Calculated properties

PBEsol gives substitutional Fe on the Cu site (Fe(Cu)) in theta-copper dialuminide (I4/mcm) (remark: not checked against measurements) a P_min, lowest principal value of the elastic dipole tensor Pij (P > 0 for expansion) of -3.9 eV, an intermediate eigenvalue of the elastic dipole tensor (positive for lattice expansion) of -1.3 eV and a P1 (elastic dipole principal values ordered P1 ≥ P2 ≥ P3, positive for dilatation of the crystal) of -1.3 eV.

RPBE gives the B-vacancy pair (B(Si)–V(Si)) in C54 titanium disilicide (in the lowest form on its migration path) (remark: a rival form or path lies close; not checked against measurements) a P_min, lowest principal value of the elastic dipole tensor Pij (P > 0 for expansion) of -7.1 eV, an intermediate eigenvalue of the elastic dipole tensor (positive for lattice expansion) of -6.9 eV and a P1 (elastic dipole principal values ordered P1 ≥ P2 ≥ P3, positive for dilatation of the crystal) of -0.6 eV.